Within r2SCAN meta-GGA, AgAu2Zn5 (I4/mmm, #139) is found to have a density of states at the Fermi level of 0.23 per eV per atom.

CaMnFeAs2 (I-4m2, #119) was studied in r2SCAN meta-GGA, where its average Bader charge of Ca equals 1.48 e, its average Bader charge of Mn equals 0.70 e, its average Bader charge of Fe equals 0.46 e and its average Bader charge of As equals -1.32 e.

Within r2SCAN+rVV10, AgInSnSe4 (Imma, #74) is found to have a principal EFG component Vzz at the Ag site of -0.27 ×10²¹ V/m², a silver electric field gradient (EFG) asymmetry parameter of 0.23, a principal EFG component Vzz at the In site of 2.89 ×10²¹ V/m², an indium electric field gradient (EFG) asymmetry parameter of 0.65, an In quadrupolar coupling magnitude of 53.9 MHz and a highest nuclear quadrupole resonance frequency of indium of 8.67 MHz.

Within r2SCAN meta-GGA, Pr2Re3Si5 (P4/mnc, #128) is found to have a mean atomic volume of 17.5 Å³/atom.

Within r2SCAN meta-GGA, Ag6UF12 (R-3, #148) is found to have a μ_Ag of 0.11 μ_B and a μ_U of 0.89 μ_B.

Within r2SCAN meta-GGA, Sc2Co2Cu (P4/mbm, #127) is found to have a Co–Co nearest-neighbor distance of 2.35 angstrom, a shortest Sc–Co distance of 2.56 angstrom and a shortest Co–Cu distance of 2.61 angstrom.

C18H17NO (P-1, #2) was studied in r2SCAN+rVV10, where its elastic constant C11 equals 20.2 GPa, its elastic constant C12 equals 10.7 GPa, its elastic constant C13 equals 5.3 GPa, its elastic constant C22 equals 32.0 GPa, its elastic constant C23 equals 9.7 GPa and its elastic constant C33 equals 19.9 GPa.

Within HSE06 hybrid DFT, CeTh5N6 (C2/m) is found to have a size of the largest magnetic moment inside any cerium atomic sphere of 0.89 μ_B.

Within r2SCAN meta-GGA, SrIrPtAl2 (P4/nmm, #129) is found to have an interband contribution to ε2 at 0.5 eV of 43, an interband contribution to ε2 at 0.75 eV of 39, an interband contribution to ε2 at 1 eV of 22, an interband contribution to ε2 at 1.25 eV of 21, an interband contribution to ε2 at 1.5 eV of 24 and an interband contribution to ε2 at 2 eV of 21.

Ta4Nb2Mo (P-1, #2) was studied in r2SCAN meta-GGA, where its mean atomic volume equals 17.6 Å³/atom.

Sn(BF4)F (Cc, #9) was studied in r2SCAN+rVV10, where its electron effective mass equals 1.50 m_e.

Ti8CN7 (Fm-3m, #225) was studied in r2SCAN meta-GGA, where its mean imaginary part of the interband dielectric function from 800 to 2500 nm equals 15.